DFT results

| compound | space group | functional | remark | energy relative to the composition-weighted average of PbSnSSe and ZnSnSSe in their P2/m forms [meV atom⁻¹] |
|---|---|---|---|---|
| ZnPbSn2S2Se2 | P2/m | PET-OMAD-S (machine-learned potential) | doubtful: the cell and its end members may not have kept one structure | 54.43 |